Calculated properties

According to DFT (PBEsol), a neutral Ta vacancy in TaFeB4 (space group P6/mmm) (24-atom cell) has a DOS within ~0.4 eV of E_F of 0.521 states/eV per atom.
At the DFT (r2SCAN) level, a (100)-oriented SrIr2Si2 surface (space group #139) (4.1 Å film) shows a DOS within ~0.2 eV of E_F of 0.567 states/eV per atom.
According to AM05, a (10-10)-oriented Mg4Pd2Ag3 surface (space group #164) (11.7 Å film) (remark: doubtful: it includes the strain energy of another functional's geometry) has an E_surf of 1.37 J/m2.
At the DFT (PBEsol) level, Ga substituting for Sn (site 2 of 3) in Sn3Si8C3 (space group Cm) (1 in 9) (remark: doubtful: the cells may differ in a second way, such as a distortion that only some of them made, so their differences needn't come from the stated change) shows an a of 5.895 angstrom, a cell length b of 3.411 angstrom, a lattice constant c of 24.71 angstrom, a mean dopant–nearest-neighbour distance of 2.673 angstrom and a relative change in mean atomic volume of -1.208 %.
At the mBEEF level, neutral antisite copper on the tellurium sublattice (Cu_Te) in Cu2ZnSiSe3Te (space group #8) (32-atom cell) (remark: doubtful) shows a cell spin magnetic moment of 0.333 μ_B and a maximum spin magnetic moment on a single atom of 0.052 μ_B.
At the r2SCAN+SOC level, a (110)-oriented NbW4Mo surface (space group #38) (7.8 Å film) shows a DOS within ~0.2 eV of E_F of 0.752 states/eV per atom.
At the DFT (r2SCAN) level, copper at the zinc position (Cu_Zn) in MgTl2ZnF6 (space group #225) (1 in 4) shows a cell spin magnetic moment of 1 μ_B and a maximum spin magnetic moment on a single atom of 0.804 μ_B.
According to hybrid DFT (HSE06), Cd2Al8As7PS2 (space group #6) has an E_onset (α = 10 μm⁻¹) of 3.604 eV, a R at 589 nm of 24.04 %, a refractive index at 589 nm of 2.924, a k at 589 nm of 0.000, a refractive index at 193 nm of 1.928 and a k at 193 nm of 2.626.